{"formula": "the reaction Al(CH3CH(CH2)CH3)Cl2* → Al(CH3CH(CH2)CH3)Cl* + Cl* on Al-terminated NiAl(100)", "xc": "rev-vdW-DF2", "dTS(Al-Cl), breaking bond [Å]": 3.31, "magnitude of the imaginary vibrational wavenumber at the saddle point, slab kept rigid [cm-1]": 75, "transition-state net Bader charge of the adsorbate [e]": -1.51, "zero-point energy contribution to the forward activation barrier [eV]": -0.02}
{"formula": "the reaction AlCl3* → AlCl2* + Cl* on Al-terminated Al3Ti(110) precovered with 3.6 N(CH3)2 per nm²", "case": "1.4 nm² cell", "xc": "rev-vdW-DF2", "remark": "the barrier may be too high, as the path starts above the reactants' lowest state", "dTS(Al-Cl), breaking bond [Å]": 4.41, "magnitude of the imaginary vibrational wavenumber at the saddle point, slab kept rigid [cm-1]": 71, "zero-point energy contribution to the forward activation barrier [eV]": -0.01}
{"formula": "bond-breaking step that turns adsorbed Al(CH3)Cl2 into adsorbed Al(CH3)Cl plus chlorine adatom on Al/Ru-terminated RuAl(110)", "xc": "rev-vdW-DF2", "dTS(Al-Cl), breaking bond [Å]": 2.36, "magnitude of the imaginary vibrational wavenumber at the saddle point, slab kept rigid [cm-1]": 39, "transition-state net Bader charge of the adsorbate [e]": -0.10, "zero-point energy contribution to the forward activation barrier [eV]": -0.03}